[DD-RSH-CAM] cubic Y2O3, La(Y) defect, lattice site of multiplicity 8 and Wyckoff letter a, bonded to 6 O, bond lengths averaging 2.28 Å (remark: this charge state isn't settled): nearest-neighbour distance dNN of La (neighbour: O), charge +2 = 2.28 angstrom, La dopant offset from the lattice site at q = +2 = 0.44 angstrom, nearest-neighbour distance dNN of La (neighbour: O), charge +1 = 2.39 angstrom, La dopant offset from the lattice site at q = +1 = 0.01 angstrom, nearest-neighbour distance dNN of La (neighbour: O), charge -1 = 2.39 angstrom, La dopant offset from the lattice site at q = -1 = 0.15 angstrom
[HSE06//r²SCAN+rVV10] a rearranged form of bare monoclinic HfO2(001), after adsorbing 2.8 HF per nm², 1.05 nm² cell (remark: a rebuilt layer, which a real surface needn't reach): ΔV_vac relative to the unmodified surface, referenced to the bulk-like potential in the slab interior = -0.61 eV
[HSE06 hybrid DFT] α-GaN, Cu(Ga) defect, charge -1, spin 1/2, about Cs symmetry, nucleus: Ga with 4 N at 1.92 to 1.97 Å, 3.14 Å from the atom with the most spin, mean of 2 alike (remark: the isotropic part lacks core polarization): gallium-69 contact hyperfine constant = -21.2 MHz, Ga-69 dipolar hyperfine constant A_dip (A∥ = A_iso + 2A_dip) = 0.64 MHz
[scalar-relativistic r²SCAN] an isolated pair of neutral Ca and Ag atoms, lowest electronic state found, head-on collision, by centre-of-mass energy (remark: not checked against measurements): distance of closest approach at 1 eV = 1.989 angstrom, distance of closest approach at 3 eV = 1.838 angstrom, distance of closest approach at 10 eV = 1.593 angstrom, distance of closest approach at 30 eV = 1.337 angstrom, distance of closest approach at 100 eV = 1.052 angstrom, distance of closest approach at 300 eV = 0.815 angstrom